First-principles data

According to r²SCAN molecular dynamics, the recoil ejection of O from the surface of initially bare Ge(100), with buckled dimers (p(2×2)), then modified (added O: 3.1 per nm²) (kick along the outward normal to the O atom, which has 2 O-Ge bonds to the surface and lies 0.13 Å below the highest atom, 1.28 nm² cell at 0 K, one trajectory after a recoil of 7.963 eV) has a gain in potential energy (at 66.34 fs) of 6.66 eV and a gain in potential energy (at 86.48 fs) of 6.50 eV. According to r²SCAN molecular dynamics, the recoil ejection of Si2HF3 from the surface of Si(111), with one H on each top Si atom, then modified (added HF: 2.6 per nm²) (kick along the outward normal to the group Si2HF3 as a whole, which has 2 Si-Si bonds to the surface and whose Si lies 2.96 Å below the highest atom, 1.15 nm² cell at 0 K, one trajectory after a recoil of 15.97 eV) has a gain in potential energy (at 10.3 fs) of 0.67 eV, a gain in potential energy (at 20.8 fs) of 1.87 eV, a gain in potential energy (at 31.3 fs) of 3.07 eV, a gain in potential energy (at 41.8 fs) of 4.27 eV, a gain in potential energy (at 55.3 fs) of 5.72 eV and a gain in potential energy (at 67.3 fs) of 6.61 eV.